Calculated properties

Pb2SnSSe2 [P3m1, #156]; PBE; formation energy from the elements -0.51 eV/atom